Simulation summary

At the r2SCAN shifted to the HSE06 gap with spin–orbit coupling level, CsPb2NpO6 (R3, rhombohedral) shows a real part of the refractive index at 589 nm with the electric field perpendicular to c of 2.46 and an index of refraction along c at a wavelength of 589 nm of 2.30.
According to r2SCAN, Y2Pd3 (Cmce, orthorhombic) has a mean atomic volume of 20.7 Å^3/atom.
At the r2SCAN+rVV10 level, KTa2Te4 (C2/m, monoclinic) shows a shortest Ta–Te bond length of 2.79 Å and a shortest K–Te bond length of 3.45 Å.
At the r2SCAN level, ScRhCuIn (F-43m, cubic) shows an imaginary part of the dielectric constant due to interband transitions at 0.5 eV of 69, an imaginary part of the dielectric constant due to interband transitions at 0.75 eV of 30, an imaginary part of the dielectric constant due to interband transitions at 1 eV of 11, an imaginary part of the dielectric constant due to interband transitions at 1.25 eV of 12, an imaginary part of the dielectric constant due to interband transitions at 1.5 eV of 19 and an imaginary part of the dielectric constant due to interband transitions at 2 eV of 9.9.